DFT results

- Cu at the (112̄3)[11̄00] symmetric tilt grain boundary in hcp Ru, substitutional solute on the Ru site, 3.63 atoms nm⁻²: r²SCAN closest Cu-Ru approach 2.59 Å, copper solute charge by Bader partitioning 0.10 e, dilation normal to the GB plane relative to the clean GB -0.04 Å
- RuAl (CsCl structure) Σ3 (111)[11̄0] STGB containing Cu substituted for Al, 3.24 solute atoms/nm²: r²SCAN closest Cu-Ru approach 2.64 Å, closest Cu-Al approach 3.08 Å, copper solute charge by Bader partitioning 0.09 e, dilation normal to the GB plane relative to the clean GB -0.02 Å